We ran r2SCAN on a twin boundary on the (211) plane of MnP-type NiSi (remark: not checked against measurements) and found that its GBE is 0.635 J/m² and its areal excess volume is 0.07 angstrom.
When the Ge_Si–Cr_i center in silicon-I (charge +1, spin 5/2, about C2v symmetry, nucleus: Ge with 4 Si at 2.39 to 2.47 Å and 1 Cr at 2.78 Å, part of the defect, 2.78 Å from the atom with the most spin) is calculated with r²SCAN on HSE06 geometries, the Voronoi spin population of the atom is 0.050 electrons.